{"compound": "interstitial O at the asymmetric 53° grain boundary (12 -10 -2 3)/(-4 -6 10 13) in hcp Ru", "system": "site ranked 47 of 161 from the most stable by a learned potential, 0.77 solute atoms per nm²", "method": "RPBE", "remark": "not checked against measurements", "segregation energy from its most stable site in bulk Ru (negative if bound) [eV]": -1.20}